{"formula": "Ag15In4Ga", "sg": "P4/mmm", "xc": "r2SCAN meta-GGA", "mean imaginary part of the interband dielectric function from 800 to 2500 nm": 22}
{"formula": "C14H12N2NiO2", "sg": "P21/c, no. 14", "xc": "r²SCAN+rVV10 shifted to the HSE06 gap", "principal refractive index at 589 nm (axis inclined 24° to c)": 1.65, "index of refraction along b at a wavelength of 589 nm": 1.98, "n (λ = 589 nm, E at 28° to a)": 2.39}